Simulation summary

[r2SCAN] CaAu3Si2 (C2/m): Re(ε) at 633 nm = -5.4, imaginary part of the dielectric constant at a wavelength of 633 nm = 15
[r2SCAN] LaMg4Pd (Pmma): formation energy from the elements = -0.4 eV atom⁻¹
[HSE06] Ac(NO3)(OH)2 (P21): calculated minimum direct band gap = 5.20 eV, calculated E_gap with SO coupling = 5.04 eV, calculated min. direct gap (incl. SOC) = 5.11 eV
[r2SCAN] ordered Hf0.5Zr0.5O2 (P4/nbm): hydrostatic bulk modulus = 227 GPa
[r²SCAN+rVV10] La2YZrO (P4/mmm): Re(ε) at 633 nm = -11, imaginary part of the dielectric constant at a wavelength of 633 nm = 19
[r2SCAN] BaMg(CO3)2 (R-3): average atomic basin volume of barium from Bader analysis = 23.9 Å^3, average atomic basin volume of magnesium from Bader analysis = 4.6 Å^3, average atomic basin volume of carbon from Bader analysis = 3.3 Å^3, average atomic basin volume of oxygen from Bader analysis = 14.5 Å^3
[r2SCAN] Y5Ni2Ag (I4/mcm): magnetization M = 0.0 μB per atom
[r2SCAN] Ni9In2Sn (P4/mmm): D(EF) = 0.77 per eV per atom
[r2SCAN] Y5Tl3 (P63/mcm): interband part of Im ε(ω) at a photon energy of 3 eV = 7.7, interband part of Im ε(ω) at a photon energy of 5 eV = 9.7
[r2SCAN] SrCuP2 (Fmm2): resistivity–mean free path product along the worst axis = 131 ×10⁻¹⁶ Ω m²
[r2SCAN] Ba2Mg15Al2 (R-3m): shear modulus = 29.2 GPa, Young modulus = 68.4 GPa, Poisson's ratio σ = 0.17, density = 2.37 g/cm³, hydrostatic bulk modulus = 34.7 GPa, Ranganathan–Ostoja-Starzewski anisotropy index = 0.06
[r²SCAN+rVV10] C15H16N2O4S (P-1): electron effective mass for density of states calculations = 10 m₀, Nc at room temperature = 8.5e+20 per cm³, energy of the next conduction band above the lowest one = 0.00 eV, hole eff. mass = 23 m₀, hole DOS mass mdh = 11 m₀, effective density of states in the valence band at room temperature = 9.4e+20 per cm³
[r2SCAN] CaCuAl4 (Cmcm): magnitude of e²qQ/h at the Cu site = 4.11 MHz, highest zero-field quadrupole resonance frequency of the Cu nuclei = 2.19 MHz
[r2SCAN] IrZnIn4 (I4/mcm): calculated band gap = 0.0 eV
[r2SCAN] Ca2In7Sn2 (C2/m): K0 = 41 GPa
[r2SCAN] Mg2PSe (Cmmm): me* along c = 0.20 m₀, b-axis electron effective mass = 0.33 m₀, electron mass parallel to the a-axis = 0.58 m₀